PBEsol on rescaled r2SCAN geometries run on cubic Al1 Ni1 in Pm3̄m, free-standing (111) nanofilm (thickness 0.74 nm), 9 atomic layers, both faces Al-terminated, with 7.1 N atoms/nm² adsorbed in an ordered layer on the top face, 300 K, current along [1-21] (remark: not checked against measurements) finished: ballistic conductance per width G/W at -0.2 eV relative to the Fermi level = 4.90 G₀/nm, ballistic conductance per width G/W at -0.1 eV relative to the Fermi level = 5.53 G₀/nm, ballistic conductance per width G/W at +0.1 eV relative to the Fermi level = 5.23 G₀/nm, ballistic conductance per width G/W at +0.2 eV relative to the Fermi level = 4.57 G₀/nm
r2SCAN+rVV10 run on Mo(110) (clean surface), MoCl5 adsorbed on a full inhibitor layer of benzaldehyde (bound by benzaldehyde → C7H5O* + ½ H2; 2.0 per nm²), 1.54 nm² cell finished: closest Cl···Mo contact, Cl of the molecule to Mo of the surface = 2.47 angstrom, precursor Mo height relative to the top of the undisturbed layer (highest heavy atom) = 2.0 angstrom, net Bader charge of the adsorbed molecule = -1.25 e
a collision-limit estimate on ωB97M-V//PBE0-D3(BJ) with Lindemann falloff run on the gas-phase reaction CoCp(CO)2 → Co(CO)2 + Cp (remark: not checked against measurements; unsure, as CCSD(T) disagrees) finished: log10 of the upper limit to the rate constant in s⁻¹ at 300 °C in 100 Pa of N₂ = -10.0
B3LYP-D4/C-PCM with no outer waters run on [Cr(NO₃)(H₂O)₅]²⁺(aq), octahedral, quartet, ligand bound by 1 O; ligand, in any protonation state: nitrate finished: d(O–H) of the most positively charged hydrogen = 0.974 angstrom, zero-point energy correction = 377.3 kJ/mol, CN of Cr = 6
GGA-PBEsol run on tetragonal (P42/nmc) ZrO2 with Al on 6.25% of the cation sites and compensating vacancies on 1.56% of the O sites, clamped to the polar phase's (111) plane at -3% biaxial strain, in its own lowest orientation, one quasi-random Zr30Al2O63 cell (remark: the same calculation in r2SCAN+rVV10 missed its lab check) finished: energy relative to the antipolar Pbca film = -45.4 meV per formula unit
r2SCAN+rVV10 run on a-InGaZnO₄ functionalized with OH at 6.9 groups/nm², O atom (in CH4GaO; bonded to H and Ga, and to Ga of the surface) of the adsorbed product of the step O-GaMe2* + H2O → O-GaMe(OH)* + CH4 (earlier: GaMe3 binds at O-H and loses Me as CH4), coverage 0.86 per nm² (remark: one small patch, and a learned potential made the glass; the surface is metastable, as it has a lower form; the product may have lower forms) finished: length of the O–H bond = 0.96 angstrom, length of the O–Ga bond = 1.99 angstrom, interatomic distance of the O-Ga bond (adsorbate to substrate) = 1.91 angstrom, z − z(top heavy atom of the adsorbate-free surface) = 0.6 angstrom
DD-RSH-CAM run on diamond-cubic Ge in Fd-3m, K on Ge's site finished: r_min(K–Ge), charge state q = -1 = 2.79 angstrom, off-centre displacement of the K atom at charge -1 = 1.48 angstrom, r_min(K–Ge), charge state q = -2 = 2.78 angstrom, off-centre displacement of the K atom at charge -2 = 1.46 angstrom, r_min(K–Ge), charge state q = -3 = 2.84 angstrom, off-centre displacement of the K atom at charge -3 = 1.41 angstrom
r²SCAN run on antipolar orthorhombic (Pbca) Hf0.5Zr0.5O2 with La on 12.5% of the cation sites and compensating vacancies on 3.12% of the O sites, stress-free, one quasi-random Hf14Zr14La4O62 cell (remark: not checked against measurements) finished: smallest pseudocubic lattice constant = 5.093 angstrom, second-longest pseudocubic lattice parameter = 5.175 angstrom, longest pseudocubic lattice constant = 5.305 angstrom
RPBE on rescaled r2SCAN geometries run on tetragonal Mo1 Si2 in I4/mmm, free-standing (001) nanofilm (thickness 1.17 nm), 9 atomic layers, both faces Si-terminated and cut 1.29 Å above the next Mo layer, with 9.7 O atoms/nm² adsorbed in an ordered layer on the top face, 300 K, current along [110] (remark: not checked against measurements; partly reconstructed from the ideal cut) finished: ballistic-limit G/W = 3.37 G₀/nm, ballistic conductance per unit cross-sectional area = 0.220 ×10¹⁵ S/m², ballistic G/A as a fraction of the bulk value = 1.90, bulk-normalized conductivity (CRTA, same τ as bulk) = 1.37, fraction of the adsorbate-free film's ballistic conductance along the same lattice direction = 0.896
r²SCAN run on one N atom replacing one O atom in amorphous In-Ga-Zn oxide (In:Ga:Zn atomic ratio 3:1:1), at an O site originally bonded to Ga at 1.87 Å, In at 2.18 Å, In at 2.25 Å, In at 2.30 Å, Fermi level at the conduction band minimum, against ½N2 and ½O2 (remark: a learned potential made the glass; not checked against measurements, and a related check on crystals missed; a single hole may be bound too weakly; one site in one model) finished: formation energy of the defect in the 0 charge state = 4.93 eV
GGA-PBEsol run on N at the asymmetric 31° grain boundary (-5 -3 4)/(-3 2 1) in θ-CuAl2, lowest arrangement found, 3.63 solute atoms per nm² (remark: not checked against measurements; the solute changed the boundary's structure) finished: mean segregation energy E_seg per solute atom referenced to the lowest-energy site in bulk CuAl₂ (negative = favorable) = -0.27 eV
optB88-vdW//r2SCAN+rVV10 run on OH-terminated a-WO₃ (4.1 OH/nm²) as a model for tungsten native oxide, reaction O-H* + SiMe3(NMe2) → O-SiMe3* + HNMe2 (SiMe3(NMe2) = (dimethylamino)trimethylsilane), 1.46 nm² cell (remark: not checked against measurements; one patch of a glass that a learned potential made) finished: ΔEr for forming the adsorbed products from the non-interacting reactants = -0.93 eV, overall reaction energy, separated reactants to separated products = -0.79 eV, byproduct desorption energy, E_des = 0.14 eV
optB88-vdW//rev-vdW-DF2 run on cleavage of bromine from surface-bound Al(CH₃)Br, with Al(CH₃) and Br both staying adsorbed, on Al₃Ti(110) terminated by aluminum (remark: this method puts whole depositions too far uphill) finished: energy change of the surface reaction, each species adsorbed on its own = 0.20 eV
transition-state theory with Eckart tunneling on r2SCAN-D4//ωB97X-D3(BJ) run on gas-phase reaction MoH2Cp2 + Si(NH2)4 → MoH(NH2)Cp2 + SiH(NH2)3, second reactant: a molecular model of an amino group; surface modeled: silicon nitride (remark: not checked against measurements) finished: log₁₀ of the second-order rate constant (cm³ molecule⁻¹ s⁻¹) in the infinite-pressure limit at 100 °C = -45.4, log₁₀ of the second-order rate constant (cm³ molecule⁻¹ s⁻¹) in the infinite-pressure limit at 200 °C = -39.2, log₁₀ of the second-order rate constant (cm³ molecule⁻¹ s⁻¹) in the infinite-pressure limit at 300 °C = -35.1, log₁₀ of the second-order rate constant (cm³ molecule⁻¹ s⁻¹) in the infinite-pressure limit at 400 °C = -32.2
r2SCAN+rVV10 run on wurtzite Al0.67Sc0.33N with Ga on 33.3% of the cation sites, stress-free, one quasi-random Sc16Al16Ga16N48 cell finished: effective coordination of N atoms = 3.8, mean bond length around N = 1.967 angstrom
scalar-relativistic LDA run on neutral N atom interacting with a neutral Lu atom in vacuum, lowest electronic state found, spin-unrestricted (remark: unlike r2SCAN's) finished: net number of unpaired electrons at 0.2 Å = 2, net number of unpaired electrons at 0.25 Å = 2, net number of unpaired electrons at 0.3 Å = 2, net number of unpaired electrons at 0.35 Å = 2, net number of unpaired electrons at 0.4 Å = 2, net number of unpaired electrons at 0.45 Å = 2
r²SCAN run on alpha-Al₂O₃, oxygen interstitial (Oᵢ), net spin 1 μB at charge +1 and 0 μB at charge 0 (remark: such energies were too low in their lab check) finished: Eem^vert (e⁻ capture, initial q = +1) = 4.92 eV, vertical excitation energy from the VBM to the defect level, initial charge state +1 = 2.23 eV
r2SCAN-D4//ωB97X-D3(BJ) run on gas-phase ion-pair formation e⁻ + SbH2Ph → SbH2⁻ + Ph⁺ + e⁻ (remark: not checked against measurements) finished: thermodynamic threshold (T = 0 K) = 9.52 eV
HSE06 on r2SCAN+rVV10 geometries run on Hf₀.₅Zr₀.₅O₂ in the tetragonal P42/nmc structure with La replacing 12.5% of the cations, charge-balanced by vacancies on 3.12% of the O sites, clamped to the polar phase's (001) plane at -2% biaxial strain, in its own lowest orientation, one quasi-random Hf14Zr14La4O62 cell (remark: not checked against measurements; the tetragonal cell is distorted, and is tetragonal only on average) finished: calculated bandgap energy (counting any defect levels) = 5.45 eV
ωB97X-D3(BJ) run on gaseous AlCl(OEt)⁺, singlet, cation of: chloro(ethoxo)aluminium finished: aluminum–chlorine distance = 2.008 angstrom, aluminum–oxygen distance = 1.665 angstrom, angle subtended at Al by Cl and O = 161 deg
PBEsol + Landauer transport run on the (11-22)[1-100] symmetric tilt grain boundary in hcp Ru (remark: the same calculation in r2SCAN missed its lab check) finished: areal resistance = 0.393 fΩ m², mean probability of electron backscattering at the interface = 39.6 %, Landauer–Büttiker conductance per unit area = 1.009 ×10¹⁵ S/m²
r2SCAN+rVV10 run on a-C:H network whose H atomic fraction is 36% (represented by C₉₆H₅₄), one CH4 molecule, at one cell's bottleneck, centred 1.52 Å from the nearest atom of the undisturbed glass, closest contact H to H 1.38 Å, at the transition state (remark: the glass is a bond-switching model) finished: harmonic wavenumber ν̃ of the 13th highest guest mode in a rigid glass matrix = 490 1/cm, harmonic wavenumber ν̃ of the 14th highest guest mode in a rigid glass matrix = 360 1/cm
r2SCAN+rVV10 run on wurtzite GaN containing 8.33 at.% yttrium relative to total cations, (0001) film at +2% biaxial strain, one quasi-random Ga44Y4N48 cell finished: average Bader charge of Ga = 1.65 e, average Bader charge of Y = 2.02 e, average Bader charge of N = -1.68 e
HSE06+D3(BJ)//r2SCAN+rVV10 run on a 6-atom Ir cluster on monolayer h-BN, lowest form found, unreacted with the surface (remark: the same calculation in r2SCAN+rVV10 missed its lab check) finished: island binding energy per atom with respect to well-separated adatoms (> 0 if bound) = 3.06 eV, Eb = (E_slab + n E_atom − E_cluster/slab)/n = 3.84 eV, dissociation energy into adsorbed 4-atom and 2-atom clusters = 5.04 eV
r2SCAN-D4//ωB97X-D3(BJ) run on gas-phase dissociative ionization e⁻ + InBr3(NHMe2) → InBr3 + HNMe2⁺ + 2 e⁻ (remark: not checked against measurements) finished: thermodynamic threshold (T = 0 K) = 9.35 eV
r2SCAN+rVV10 run on (101) face of alpha-cristobalite SiO₂ carrying 4.9 hydroxyls per square nanometre as single silanols, C atom (in C9H17HfN2O3; bonded to H, 2 C and Hf; one of 5 alike) of the adsorbed product of the step O-Hf(C5H5)(NMe2)2* + O3 → O-Hf(C5H5)(NMe2)(NMeCH2-OOOH)* (earlier: HfCp(NMe2)3 binds at O-H and loses NMe2 as HNMe2), coverage 0.61 per nm² (remark: the product may have lower forms) finished: length of the C–H bond = 1.08 angstrom, length of the shortest carbon–carbon bond = 1.41 angstrom, longest C–C bond = 1.42 angstrom, length of the C–Hf bond = 2.48 angstrom, z − z(top heavy atom of the adsorbate-free surface) = 2.7 angstrom
r2SCAN ΔSCF run on β-Si3N4 in P63/m, interstitial Rh, charge -1, atom: N with 3 Si at 1.74 to 1.76 Å and 1 Rh at 2.35 Å, 2.4 Å from the defect (remark: such values missed their lab check) finished: N 1s core-level shift relative to the same site in the perfect crystal = -0.30 eV, ΔEB(N 1s) relative to the perfect-crystal N site average = -0.20 eV, N 1s BE shift due to initial-state effects, relative to the same lattice site in the pristine bulk = 0.05 eV, final-state term of the N 1s CLS (referenced to the equivalent site in the defect-free bulk) = -0.35 eV
PBE0-D3(BJ) on r2SCAN+rVV10 geometries run on amorphous TiO2, reaction Ti-O + HF → Ti-F + H-O of one molecule with one Ti-O bond, at one 1.92 Å bond picked as typical, with the attacked Ti bonded to 6 O, and the leaving O to 3 Ti at angles of 97° and 155° to the bond (remark: a learned potential made the glass; the molecule splits at another bond first; the attacked bond doesn't fully break) finished: calculated product-state energy gap of the cell at the Gamma point = 4.94 eV
PBEsol ΔSCF on r2SCAN+rVV10 geometries run on clean C54 TiSi₂(001) surface, Ta atom (bonded to 5 Cl, and to 2 Si and 2 Ti of the surface) of intact adsorbed TaCl5, coverage 0.64 per nm² (remark: not checked against measurements; the thin slab distorts; the surface is metastable, as it has a lower form; at best metastable, as a reacted form is lower; less sure for a transition metal in a compound) finished: shift in Ta 4f7/2 core ionisation energy (binding energy plus adsorbate-free surface work function) relative to tantalum attached to 5 Cl in TaCl₅ gas = -5.98 eV
ωB97X-D3(BJ) run on gaseous Co(SiCl3)(CO)3⁺, doublet, cation of: tricarbonyl(trichlorosilyl)cobalt finished: cobalt–silicon distance = 2.206 angstrom, length of the shortest bond between central Co and ligand C = 1.883 angstrom, longest Co–C distance from the central atom to a ligand = 1.935 angstrom, smallest angle subtended at cobalt by two bonded carbon atoms = 100 deg, maximum bond angle θ(C-Co-C) = 102 deg, θ_min(C–Co–Si) = 92 deg
B3LYP-D4/C-PCM run on third activated complex of the reaction in which HCl splits the gallium–antimony bond of GaCl₂(H₂O)-SbH₂ (a cluster mimicking GaSb) in aqueous solution, 3 further explicit waters, etchant at 1 mol/L, its parts already together, a path on which the metal first binds the new group; at this point: Ga-Sb breaks finished: Ga–Sb distance to the leaving group = 3.002 angstrom, imaginary frequency magnitude = 62 1/cm
GGA-PBEsol run on cubic Al in Fm3̄m, in shear on (111) along [-1-12], other stresses relaxed (remark: the same calculation in r2SCAN missed its lab check; in r2SCAN an instability sets in before the peak) finished: ideal shear strength τ_max (first peak of true stress vs. strain) = 5.30 GPa